First-principles data

Mg on CdSe(10-10)
functional: r2SCAN with HSE06 band edges
remark: this method failed a lab check: a barrier's change between two contacts on one III–V crystal; this method failed a lab check: a barrier's change between two nitrides or other such compounds on Si or Ge
Schottky barrier to the conduction band: -0.36 eV
Schottky barrier to the valence band: 1.77 eV